First-principles data

With rVV10, we obtain for W2VSe4Te2 [P3m1] a mean atomic volume of 23.6 Å³/atom. Calculations on Pt4SnS10 [No. 12] (at a pressure of 3 GPa) with r2SCAN+D3(BJ) yield a mean atomic volume of 18.2 Å³/atom.